Within r2SCAN, NaScF4 [P31] is found to have a spontaneous polarisation of 4.0 μC/cm², a switching barrier upper bound of 2.2 meV/atom, a polar well depth upper bound of 2.2 meV/atom, an ideal switching field upper bound of 11.4 MV/cm and a non-polar reference's energy above the crystal of 2.2 meV/atom.
Mn2(PO4)Cl [Pna21] was studied in r2SCAN+U, where its spontaneous polarisation equals 32.0 μC/cm², its switching barrier upper bound equals 74.3 meV/atom, its polar well depth upper bound equals 55.8 meV/atom, its ideal switching field upper bound equals 90.1 MV/cm and its non-polar reference's energy above the crystal equals 55.8 meV/atom.